Simulation summary

r2SCAN run on CuPd2Ti3 in Cmmm, No. 65 finished: elastic constant (C11) = 181 GPa, elastic constant (C12) = 128 GPa, elastic constant (C13) = 134 GPa, elastic constant (C22) = 183 GPa, elastic constant (C23) = 133 GPa, elastic constant (C33) = 223 GPa
r2SCAN run on NiNa2KO2 in P21/c, No. 14 finished: elastic constant (C44) = 19.2 GPa, elastic constant (C55) = 10.3 GPa, elastic constant (C66) = 15.1 GPa, elastic constant (C15) = 1.7 GPa, elastic constant (C25) = 8.8 GPa, elastic constant (C35) = -4.8 GPa
r²SCAN+U run on CrMgBaF7 in P21/c, No. 14 finished: elastic constant (C11) = 92.4 GPa, elastic constant (C12) = 48.4 GPa, elastic constant (C13) = 42.4 GPa, elastic constant (C22) = 101 GPa, elastic constant (C23) = 38.0 GPa, elastic constant (C33) = 131 GPa
r²SCAN+rVV10 run on C10H18CdN4O8 in C2/m, No. 12 finished: elastic constant (C44) = 3.8 GPa, elastic constant (C55) = 25.3 GPa, elastic constant (C66) = 0.9 GPa, elastic constant (C15) = 1.8 GPa, elastic constant (C25) = 0.7 GPa, elastic constant (C35) = -9.0 GPa
r2SCAN run on TiMn2P12 in C2/c finished: elastic constant (C44) = 98.8 GPa, elastic constant (C55) = 129 GPa, elastic constant (C66) = 111 GPa, elastic constant (C15) = 9.9 GPa, elastic constant (C25) = 10.4 GPa, elastic constant (C35) = -11.8 GPa
r2SCAN run on PdBiAgS3 in P212121, No. 19 finished: elastic constant (C11) = 30.4 GPa, elastic constant (C12) = 28.0 GPa, elastic constant (C13) = 34.4 GPa, elastic constant (C22) = 73.2 GPa, elastic constant (C23) = 34.6 GPa, elastic constant (C33) = 73.3 GPa
r2SCAN run on Ba2BiO4 in P1 finished: elastic constant (C45) = -0.6 GPa, elastic constant (C46) = 1.6 GPa, elastic constant (C56) = 1.2 GPa
r2SCAN run on melilite-type Be2Er2GeO7 finished: elastic constant (C11) = 300 GPa, elastic constant (C12) = 133 GPa, elastic constant (C13) = 93.0 GPa, elastic constant (C33) = 305 GPa, elastic constant (C44) = 77.7 GPa, elastic constant (C66) = 108 GPa
r²SCAN+U run on V5MgO12 in P1, No. 1 finished: elastic constant (C11) = 115 GPa, elastic constant (C12) = 49.1 GPa, elastic constant (C13) = 48.9 GPa, elastic constant (C22) = 131 GPa, elastic constant (C23) = 31.9 GPa, elastic constant (C33) = 121 GPa
r²SCAN+rVV10 run on C6H6ClCuNO3 in P-1, No. 2 finished: elastic constant (C44) = 43.7 GPa, elastic constant (C55) = 7.4 GPa, elastic constant (C66) = 6.7 GPa, elastic constant (C14) = -11.3 GPa, elastic constant (C15) = -0.1 GPa, elastic constant (C16) = 4.2 GPa
r²SCAN+rVV10 run on La4GeBiS2 in P2/m, No. 10 finished: elastic constant (C44) = 52.6 GPa, elastic constant (C55) = 51.4 GPa, elastic constant (C66) = 41.5 GPa, elastic constant (C15) = -22.2 GPa, elastic constant (C25) = 17.4 GPa, elastic constant (C35) = 2.3 GPa
r²SCAN+U run on Sr6Co3FeO12 in C2 (remark: elastically unstable) finished: elastic constant (C44) = 46.5 GPa, elastic constant (C55) = 84.3 GPa, elastic constant (C66) = 15.3 GPa, elastic constant (C15) = 16.2 GPa, elastic constant (C25) = -17.0 GPa, elastic constant (C35) = -2.6 GPa
r2SCAN run on VTi4 in P-1, No. 2 finished: elastic constant (C44) = 42.0 GPa, elastic constant (C55) = 31.6 GPa, elastic constant (C66) = 38.3 GPa, elastic constant (C14) = 3.0 GPa, elastic constant (C15) = 15.8 GPa, elastic constant (C16) = -13.7 GPa
r²SCAN+rVV10 run on C6H4HgN4S2 in C2/c, No. 15 finished: elastic constant (C11) = 29.0 GPa, elastic constant (C12) = 13.1 GPa, elastic constant (C13) = 6.8 GPa, elastic constant (C22) = 28.3 GPa, elastic constant (C23) = 5.1 GPa, elastic constant (C33) = 32.9 GPa
r2SCAN run on MgY6S8 in Fm-3m, No. 225 finished: elastic constant (C11) = 207 GPa, elastic constant (C12) = 27.0 GPa, elastic constant (C44) = 36.7 GPa
r2SCAN run on Ga8Rh4Ca in I4/mmm, No. 139 finished: elastic constant (C11) = 234 GPa, elastic constant (C12) = 89.9 GPa, elastic constant (C13) = 77.3 GPa, elastic constant (C33) = 254 GPa, elastic constant (C44) = 62.6 GPa, elastic constant (C66) = 49.9 GPa